First-principles data

## platinum dialuminide (PtAl2) [No. 225], argon diffusing interstitially, at the energy minimum Ar displaces one Pt atom and sits on its lattice site
r²SCAN+rVV10 on rescaled r²SCAN geometries results
remark: not checked against measurements; the lowest interstitial has a host atom off its site, which may take a high barrier to reach; in the undisturbed crystal it would dissolve less, bind to vacancies much more strongly and perhaps move faster; reaching this path from the most stable site may cost more
migration barrier for diffusion in three dimensions (without zero-point energy): 1.74 eV

## dinickel silicide (Ni2Si) [No. 62], chlorine diffusing interstitially
RPBE on rescaled r²SCAN geometries results
remark: not checked against measurements; the small cell strains the interstitial, raising its energy; the small cell strains the saddle, raising its energy; an unconverged hop may be higher
migration barrier for diffusion in three dimensions (without zero-point energy): 0.71 eV
migration barrier for diffusion in three dimensions (with zero-point energy from r2SCAN): 0.71 eV